Simulation summary

crystal, case, theory, remark, result
the transition state of the gas-phase protolysis WO2Cl2 + CH3SH → WO2(CH3S)Cl + HCl, singlet path, ωB97X-D3(BJ), -, W-Cl distance (breaking bond) 2.74 Å; W-Cl Mayer bond order (breaking bond) 0.41; H-S distance (breaking bond) 1.79 Å; H-S Mayer bond order (breaking bond) 0.31; W-S distance (forming bond) 2.43 Å; W-S Mayer bond order (forming bond) 0.82
the reaction Mo(NH3)P(PF3)2* → MoP(PF3)2* + NH3* on Mo/N-terminated β-Mo2N(001), -, harmonic transition-state theory on rev-vdW-DF2, this method missed its lab check on barriers; the program warned about an electronic state, "log10 of the backward rate constant in s⁻¹ (300 °C, per site at unit coverages) 5.7"
4H-silicon carbide, "B_Si–C_Si pair, 4H polytype, charge 0, spin 1/2, on the quasi-cubic site of Si and the quasi-cubic site of Si, about C1 symmetry, nucleus: Si with 4 C at 1.86 to 1.92 Å, 1.92 Å from the atom with the most spin", PBEsol on HSE06 geometries, the isotropic part lacks core polarization, isotropic ²⁹Si hyperfine coupling a 22.3 MHz; axial ²⁹Si hyperfine coupling b (A∥ = a + 2b) 0.98 MHz
reaction Ru(CH3)Cp(CO)2* + O* → Ru(cyclo[CCHCHCHCH])(CH3)(CO)2* + OH* on Ru(0001) precovered with 10.1 O per nm², 1.59 nm² cell, RPBE//rev-vdW-DF2, -, activation barrier from the separately adsorbed reactants 0.28 eV
a-In-Ga-O (cation ratio In:Ga = 1:5), "O atom (of a hydroxyl; neighbours Ga at 1.84 Å (which has 4 O), In at 2.15 Å (6 O); H at 0.987 Å; 0.99 Å from the defect) at interstitial H (charge +1; as a hydroxyl; nearest metals Ga at 2.2 Å, Ga at 2.5 Å, In at 2.6 Å, Ga at 2.8 Å and Ga at 3.0 Å)", HSE06 on r2SCAN geometries, such values missed their lab check; a learned potential made the glass, quadrupole coupling C_Q of ¹⁷O 6.24 MHz; field-gradient asymmetry η 0.65
the gas-phase protolysis Al(CH3)3 + CH3SH → Al(CH3S)(CH3)2 + CH4, -, transition-state theory with Eckart tunneling on ωB97M-V//ωB97X-D3(BJ), this method missed its lab check on rates, "log10 of the reaction probability per collision (100 °C, high-pressure limit) -7.8; log10 of the reaction probability per collision (200 °C, high-pressure limit) -7.2; log10 of the reaction probability per collision (300 °C, high-pressure limit) -6.8; log10 of the reaction probability per collision (400 °C, high-pressure limit) -6.5"
excess W atom in non-crystalline W₅₀Si₂₀N₃₀, "relaxed from the largest voids, mean over sites", PBEsol on r2SCAN geometries, the same calculation in r2SCAN missed its lab check; a learned potential made the glass; other atoms move most in some hops; single hops understate the barrier to diffusion, barrier of the easiest single hop 1.76 eV
a-Ga-Zn-O (cation ratio Ga:Zn = 1:5), "Zn atom (bonded to 3 O; to 4 O without the defect; 2.29 Å from the defect) at an O vacancy (charge +2; the missing O was bonded to 1 Ga and 2 Zn; nearest metals Zn at 2.2 Å, Zn at 2.3 Å, Ga at 2.7 Å, Ga at 3.1 Å and Zn at 3.3 Å)", r2SCAN, "not checked against measurements; a learned potential made the glass; includes a lasting rearrangement of the glass; without the cell's charged background, about 0.2 eV higher per unit of positive charge; with the core hole its sign may differ", initial-state Zn 1s binding-energy shift (relative to its element's mean in the defect-free film) 0.80 eV; initial-state Zn 1s binding-energy shift (relative to the same atom without the defect) 1.12 eV
second intermediate in the aqueous cleavage of the Si-N bond of SiH(OH)2-NHSiH3 (a cluster model of silicon nitride) by HO2⁻ (keeping its O-O bond), "3 further explicit waters, etchant at 1 mol/L, associative path; at this point: adduct", ωB97M-V/SMD//B3LYP-D4, -, Si-N Wiberg bond order (bond to the leaving group) 0.31; intrinsic atomic orbital charge on the central Si 1.60 e; intrinsic atomic orbital charge on the leaving N -0.95 e
one oxygen atom introduced into the amorphous Ti₃₈B₂₅N₃₇ structure, mean over cells, r2SCAN, "not checked against measurements; a cell of the glass isn't fully settled; the settled glass's own saddles weren't calculated, which makes the barrier unsure; a most stable site has a host atom moved to another place, and a lower one may have been missed; a site's energy may be too low, if the glass itself settled; a learned potential made the glass", zero-point correction to the activation energy of diffusion -0.01 eV
β-ZrF4(100) with one added ZrF4 unit, "reaction Zr(CF3COO)* + 3 F* → ZrF3(CF3COO)(g) at the added Zr atom (originally bonded to 6 F), 1.54 nm² cell", rev-vdW-DF2//r2SCAN+rVV10, not checked against measurements, desorption energy of the etch product 1.97 eV
"HfO₂(001) (monoclinic, hydroxylated, bridging OH at 7.6 nm⁻²)", "F atom (bonded to Mo, and to Hf of the surface) of intact adsorbed MoF6, coverage 0.95 per nm²", HSE06 ΔSCF on r2SCAN+rVV10 geometries, "its lab check passed, but had no case like this; at best metastable, as a reacted form is lower", "core-level F 1s binding energy (from the vacuum level of the adsorbate-free surface, calibrated to one measured line) 690.07 eV"
amorphous In-Ga oxide (In:Ga = 2:1), "O atom (bonded to 3 In and 1 Ga; 2.67 Å from the defect) at an O vacancy holding one H (charge +1; as H on metal; the missing O was bonded to 2 In and 1 Ga; nearest metals In at 1.9 Å, Ga at 2.0 Å, In at 2.5 Å, In at 3.4 Å and In at 3.4 Å)", r2SCAN, such values missed their lab check; a learned potential made the glass, quadrupole coupling C_Q of ¹⁷O 2.37 MHz; field-gradient asymmetry η 0.33
TaF adsorbed on Al-terminated Al3Ta(110) precovered with 9.3 C per nm², 1.4 nm² cell, rev-vdW-DF2, this method missed its lab check on clean surfaces; the surface itself rearranges; the layer rearranges into a lower form than its reference; an adsorbed state may be short-lived; the layer has a lower arrangement that the search missed; the search may have missed a lower arrangement of the layer; may include a further rebuilding of the surface, "formation energy (against Ta(s), HF(g) and H2(g)) -2.35 eV; change in adsorption energy from the clean surface (positive if weaker) -2.22 eV"
fourth transition state in the aqueous cleavage of the Ti-O bond of Ti(OH)F₂-OTi(OH)₃ (a cluster model of TiO₂) by HF₂⁻, "3 further explicit waters, etchant at 1 mol/L, a path on which the metal first binds the new group; at this point: Ti-O breaks", B3LYP-D4/C-PCM, -, Ti-O distance (bond to the leaving group) 3.054 Å; magnitude of the imaginary frequency 66 cm-1
"OCH₃-bearing α-cristobalite SiO₂(101), 4.9 per nm²", "recoil ejection of O from the surface, kick along the outward normal to the O atom, which has 2 O-Si bonds to the surface and lies 3.31 Å below the highest atom, 1.63 nm² cell at 0 K, one trajectory after a recoil of 12.02 eV", r2SCAN molecular dynamics, -, gain in potential energy (at 4.59 fs) 1.91 eV; gain in potential energy (at 9.95 fs) 5.61 eV; gain in potential energy (at 17.44 fs) 8.49 eV; gain in potential energy (at 26.44 fs) 9.35 eV; gain in potential energy (at 39.94 fs) 10.09 eV; gain in potential energy (at 56.44 fs) 10.31 eV